DFT results

Q: What does PBEsol give for CoPd5Cu6Sn4 (space group Fmmm)?
A: The average distance from Pd to its 12 nearest neighbors is 2.743 Å.

Q: What does r2SCAN give for IrNiPd4 (space group Amm2)?
A: The average distance from Pd to its 12 nearest neighbors is 2.732 Å.

Q: What does r2SCAN give for Mn2FePtNi4Pd4 (space group P1)?
A: The average distance from Pd to its 12 nearest neighbors is 2.663 Å.

Q: What does r2SCAN give for NiPd3Au3In2 (space group Cm)?
A: The average distance from Pd to its 12 nearest neighbors is 2.862 Å and the average distance from Ni to its 12 nearest neighbors is 2.832 Å.

Task: estimate the r2SCAN result for Pt2AuCu3Pd2 (space group Fmmm).
Answer: average distance from Pd to its 12 nearest neighbors 2.721 Å

Q: What does r2SCAN give for Cu2Ni3Pd2 (space group Cm)?
A: The average distance from Pd to its 12 nearest neighbors is 2.606 Å and the average distance from Ni to its 12 nearest neighbors is 2.579 Å.

Task: estimate the PBEsol result for Ti2Mn3PdCd2 (space group Fmmm) (remark: doubtful).
Answer: average distance from Pd to its 12 nearest neighbors 2.771 Å

Q: What does PBEsol give for Fe2Pd3Ni7 (space group Cmmm)?
A: The average distance from Pd to its 12 nearest neighbors is 2.572 Å.

Task: estimate the r2SCAN result for Pd4Pt4Si (space group Cm).
Answer: average distance from Pd to its 12 nearest neighbors 2.761 Å and average distance from Pt to its 12 nearest neighbors 2.757 Å

Task: estimate the PBEsol result for Fe3PdPtNi2 (space group P-1).
Answer: average distance from Pd to its 12 nearest neighbors 2.593 Å

Task: estimate the PBEsol result for Pd2Pt3Te (space group C2/m).
Answer: average distance from Pd to its 12 nearest neighbors 2.872 Å and average distance from Pt to its 12 nearest neighbors 2.874 Å